La$_{2}$SiO$_{4}$Se (Pbcm) by an optimally tuned hybrid (PBE-based, with a spin-orbit correction) → computed excess of the least direct gap over the band gap, by the optimally tuned hybrid 0.09 eV
KZnAs (P6$_{3}$/mmc) by an optimally tuned hybrid (PBE-based, with a spin-orbit correction) → computed excess of the least direct gap over the band gap, by the optimally tuned hybrid 0.00 eV